Simulation summary

Compound	Case	Theory	Result
gaseous InCl3	name: indium trichloride	ωB97M-V//ωB97X-D3(BJ)	Cl 3p share of the orbital emptied by vertical ionization 99 %; root-mean-square radius of the orbital emptied by vertical ionization 1.8 Å
gaseous TaCl4(OH)	name: tetrachloro(hydroxo)tantalum	ωB97M-V//ωB97X-D3(BJ)	Cl 3p share of the orbital emptied by vertical ionization 99 %; root-mean-square radius of the orbital emptied by vertical ionization 2.2 Å
gaseous SnCl4(PMe3)	name: tetrachloro(trimethylphosphine)tin	ωB97M-V//ωB97X-D3(BJ)	Cl 3p share of the orbital emptied by vertical ionization 43 %; P 3p share of the orbital emptied by vertical ionization 34 %; C 2p share of the orbital emptied by vertical ionization 7 %; H 1s share of the orbital emptied by vertical ionization 6 %; P 3s share of the orbital emptied by vertical ionization 6 %; root-mean-square radius of the orbital emptied by vertical ionization 2.4 Å
gaseous LaCl3(PH3)	name: trichloro(phosphine)lanthanum	ωB97M-V//ωB97X-D3(BJ)	Cl 3p share of the orbital emptied by vertical ionization 82 %; P 3p share of the orbital emptied by vertical ionization 11 %; root-mean-square radius of the orbital emptied by vertical ionization 2.8 Å